Calculated properties

Crystal, Symmetry, Method, Remark, Result
MnNiAs₆, C2/m, r2SCAN meta-GGA, -, second-order elastic constant C44 55.1 GPa; second-order elastic constant C55 69.9 GPa; second-order elastic constant C66 54.2 GPa; second-order elastic constant C15 -4.1 GPa; second-order elastic constant C25 2.6 GPa; second-order elastic constant C35 8.2 GPa
VFe₄Zn, F4̄3m, r2SCAN meta-GGA, -, imaginary part of the interband dielectric function at 3 eV 18; imaginary part of the interband dielectric function at 5 eV 7.0
C₁₂H₁₇ClN₃O₆, Fdd2, r2SCAN+rVV10, -, E_above_hull 508 meV/atom; crystal binding energy relative to isolated atoms 4.36 eV atom⁻¹; density ρ 1.56 g/cm^3
Y₄HfZn₅, P4/mmm, r2SCAN meta-GGA, -, nearest-neighbour bond length d(Hf–Zn) 2.87 Å; nearest-neighbour bond length d(Y–Zn) 3.06 Å
Ti8IrAl2, Immm, r2SCAN meta-GGA, -, DOS at EF with SOC 0.78 per eV per atom; atomization energy per atom with SOC 4.97 eV atom⁻¹
SrMnSb₂, P4/nmm, r2SCAN+rVV10, -, "colour parameter L* 64; colour parameter a* 1; b* -3; CIE 1976 a,b chroma 3"
Sc2ZrPt2, P4/mbm, r2SCAN meta-GGA, -, V/N 19.7 A^3/atom
Hf₂InB₂, Cmmm, r2SCAN meta-GGA, -, absolute value of eQV_zz/h at the indium nucleus 85.6 MHz; In NQR frequency ν_NQR (highest line) 13.9 MHz; principal component of the electric field gradient at the boron site 0.56 ×10²¹ V/m²; asymmetry parameter of the electric field gradient at B 0.25; absolute value of eQV_zz/h at the boron nucleus 0.554 MHz; B NQR frequency ν_NQR (highest line) 0.280 MHz
Cd₆RhO₈, Fm3̄m, HSE06 hybrid DFT, -, calculated band gap Eg 0.94 eV
FeCo₄Al₅, P4/mmm, r2SCAN meta-GGA, -, compression modulus 165 GPa
Y₂Co₂Al, Cmmm, r2SCAN meta-GGA, -, V/N 19.9 A^3/atom
Y₂Cu₂Si, C2/c, r2SCAN meta-GGA, -, ρλ product along the least favorable axis 29.5 ×10⁻¹⁶ Ω m²
Tl₂CdUS₄, P2/m, r2SCAN+rVV10, -, V/N 25.2 A^3/atom
Rb₄PbPa₃O₁₂, Im3̄m, r2SCAN meta-GGA, -, calculated band gap Eg 0.00 eV
Sr₃Mg₃Ag₈, Immm, r2SCAN meta-GGA, -, N_4d(EF) of Sr in states/(eV·Sr atom) 0.53; N_4d(EF) of Ag in states/(eV·Ag atom) 0.027
Ir₂VGa, I4/mmm, r2SCAN meta-GGA, -, DOS(EF) 0.56 per eV per atom
NaScAt₄, P2/m, r2SCAN+rVV10, -, "number of electrons in occupied 3d states per Sc atom 1.6; scandium 3d band centre (filled states only, valence band top at zero) -2.03 eV; number of electrons in occupied 6p states per At atom 5.4; astatine 6p band centre (filled states only, valence band top at zero) -1.77 eV"
Sr₂ZnF₆, P2₁/c, r2SCAN meta-GGA, -, nearest-neighbour bond length d(Zn–F) 1.97 Å; nearest-neighbour bond length d(Sr–F) 2.45 Å
Rb₃Li₂UCl₉, P3̄m1, HSE06 hybrid DFT, -, largest unsigned sphere-projected magnetic moment among uranium sites 1.87 μ_B
Sr₅Ru₄O₁₅, P3̄c1, r2SCAN meta-GGA, -, conduction-band effective mass parallel to the ab plane 4.3 m₀
Bi₂NiTeO₈, Cmmm, r2SCAN+U, -, second-order elastic constant C44 30.7 GPa; second-order elastic constant C55 87.3 GPa; second-order elastic constant C66 30.5 GPa
La₂MgSb₂, P4/mbm, r2SCAN+rVV10, -, wavelength of the dip in R(λ) 480 nm; R_min at the reflectivity dip 39 %
TiMnRh4Zn2, P4/mmm, r2SCAN meta-GGA, -, number of electrons in occupied 3d states per Zn atom 10; occupied Zn 3d band centre relative to EF -6.91 eV
tongbaite (trichromium dicarbide), -, r2SCAN meta-GGA, -, number of electrons in occupied 3d states per Cr atom 5.0; occupied Cr 3d band centre relative to EF -2.94 eV; number of electrons in occupied 2p states per C atom 3.3; occupied C 2p band centre relative to EF -4.88 eV
KIn₂WF₈, C2/m, r2SCAN+U, -, net spin moment 0.00 μ_B/atom
TiFeRuGa, I-4m2, r2SCAN meta-GGA, "metallic, and in good metals electrons carry most of the heat", B/G ratio 1.90; longitudinal sound velocity 5.97 km/s; transverse speed of sound 3.32 km/s; average sound speed v_avg 3.70 km/s; ΘD 463 K; minimum lattice thermal conductivity κ_min 1.2 W/(m K)
BaAg₅In, I4̄m2, r2SCAN meta-GGA, -, imaginary part of the interband dielectric function at 3 eV 6.6; imaginary part of the interband dielectric function at 5 eV 4.6
Zr4AlC2Se, P-6m2, r2SCAN meta-GGA, -, principal component of the electric field gradient at the aluminum site -5.47 ×10²¹ V/m²; asymmetry parameter of the electric field gradient at Al 0.00; absolute value of eQV_zz/h at the aluminum nucleus 19.4 MHz; Al NQR frequency ν_NQR (highest line) 5.81 MHz; principal component of the electric field gradient at the carbon site 0.26 ×10²¹ V/m²; asymmetry parameter of the electric field gradient at C 0.00
Ti4Mo3Ni, Pmmm, r2SCAN meta-GGA, -, ⟨q_Bader⟩(Ti) 1.13 e; ⟨q_Bader⟩(Mo) -1.08 e; ⟨q_Bader⟩(Ni) -1.29 e
C₁₁H₁₂NO₅P, P2₁, r2SCAN+rVV10, -, "number of electrons in occupied 2p states per C atom 2.7; carbon 2p band centre (filled states only, valence band top at zero) -4.74 eV; number of electrons in occupied 1s states per H atom 0.7; hydrogen 1s band centre (filled states only, valence band top at zero) -5.18 eV; number of electrons in occupied 3p states per P atom 1.9; phosphorus 3p band centre (filled states only, valence band top at zero) -2.99 eV"
Cu2NpCl6, P21/c, HSE06 hybrid DFT, -, calculated band gap Eg 2.27 eV
NaScMo₂O₈, P3̄m1, r2SCAN shifted to the HSE06 gap, -, n∞ 1.91; high-frequency dielectric constant 3.66; real part of the complex refractive index at 589 nm 1.96; birefringence in the long-wavelength limit 0.039; Δn at 589 nm 0.039; Abbe number Vd 28